[RuO3(OH)(H2O)]⁻ dissolved in water, trigonal bipyramidal, triplet / ωB97M-V/SMD//B3LYP-D4 with no outer waters / lowest Wiberg bond order from Ru to oxo 1.25 / highest Wiberg bond order from Ru to oxo 1.26 / Wiberg bond order from Ru to hydroxide 0.56 / Wiberg bond order from Ru to water 0.19